Crystal, System, Theory, Remark, "C 1s core ionization energy (relative to the vacuum level of the surface with no adsorbate, calibrated using one experimental peak) [eV]"
"bare, unpassivated (0001) surface of the α polymorph of Al2O3", "C atom (bonded to 3 H and B; C-B 1.62 Å) of intact adsorbed BMe3, areal coverage of 0.73 per square nanometer", PBEsol ΔSCF on r²SCAN+rVV10 geometries, "its lab check passed, but had no case like this", 288.54